Within DFT (r2SCAN), tetragonal InAl2N3 in I-4m2 (uniaxial strain ∥ [110]: +3%) is found to have an a-axis length of 3.263 Å, a cell parameter along the c axis of 13.61 Å, a ρ of 4.834 g/cm^3, a mean nearest-neighbour distance of 1.952 Å, a d_min(Al–first shell) of 1.913 Å and a longest Al–neighbour distance in the first coordination sphere of 1.924 Å.